Ag2O2Pd (Immm, #71), (010) in-plane biaxial strain of -1% by PET-MAD-S 1.6 (machine-learned potential) (remark: without LO-TO splitting) -> highest-frequency Γ mode without LO–TO splitting 507 1/cm
N2O3Y6 (C2/m, #12) by r2SCAN meta-GGA -> volume 16 Å³ per atom
Ca3LaTe4 (Cmmm, #65) by DFT (PBEsol) -> E_form -1.6 eV per atom
Sr3Bi2Se6 (R-3m), +1.2% uniaxial strain along [1-100] by HSE06+D3(BJ) -> calculated electronic band gap 1.2 eV